First-principles data

crystal & space group & theory & result \\
\hline
AuP2O6 & C2/c & DFT (r2SCAN) & electron effective mass m* 34.00 m_0 \\
Li3NdSb2 & P-3m1 & DFT (r2SCAN) & single-crystal elastic constant C11 99.2 GPa; single-crystal elastic constant C12 17.5 GPa; single-crystal elastic constant C13 19.8 GPa; single-crystal elastic constant C33 92.4 GPa; single-crystal elastic constant C44 35.9 GPa; single-crystal elastic constant C14 -17.1 GPa \\
K3(B12H12)I & R-3m & DFT (r2SCAN) & magnitude of CQ(I) 65.6 MHz; highest I NQR frequency 19.7 MHz \\
NaLi2TaSe4 & P-42m & r²SCAN+rVV10 & pressure derivative of the band gap -91.3 meV/GPa; calculated volume deformation potential of the band gap aV 0.90 eV; calculated dE_g^dir/d ln V 0.86 eV; bulk modulus 9.9 GPa \\
La2Ni3CuP4 & P-4m2 & DFT (r2SCAN) & magnitude of CQ(Cu) 5.48 MHz; highest Cu NQR frequency 2.74 MHz \\
RbGeVTe3 & P21/m & r²SCAN+rVV10 & m(V) 2.08 μ_B \\
HgWCl6 & C2/m & r²SCAN+U+rVV10 & E above hull 93 meV atom⁻¹; mass per unit volume 4.72 g/cm3 \\
Sc3Mg3PtSi2 & P-62m & DFT (r2SCAN) & 400–700 nm absorption cross section per volume of a sphere in water in the small-particle limit 16 μm²/μm³; 700–1350 nm absorption cross section per volume of a sphere in water in the small-particle limit 4.9 μm²/μm³ \\
ZnScInS4 & Imma & r²SCAN shifted to the HSE06 gap & a-axis refractive index at 589 nm 2.71; refractive index nb at 589 nm 2.68; n (E ∥ c, λ = 589 nm) 2.67 \\
Y3Pd2Pt & P2_1/m & DFT (r2SCAN) & interband part of Im ε(ω) at a photon energy of 3 eV 10; interband part of Im ε(ω) at a photon energy of 5 eV 7.0 \\
SrMg3Pd & Pm-3m & DFT (r2SCAN) & free-carrier plasma energy without interband screening 4.43 eV; position of the lowest plasmon resonance 9.75 eV; plasmonic FOM (−Re ε/Im ε) at 633 nm 0.12; solar energy absorption of an opaque layer 42 %; daylight transmittance of a 10 nm film 33 %; average interband ε₂ between 800 and 2500 nm 12 \\
CsTl2SrCl5 & Immm & r²SCAN+rVV10 & m*h,∥c 0.50 m_0; hole effective mass along the b axis 2.8 m_0; hole mass along the a-axis 5.8 m_0 \\